Simulation summary

According to DFT-r2SCAN, W_Si at the (110) twin boundary of MnP-type NiSi (one solute per 0.68 nm² of GB, occupying the Si site that is most compressed) (remark: not checked against measurements) has a segregation energy from a substitutional site in bulk NiSi (negative if bound) of -1.41 eV.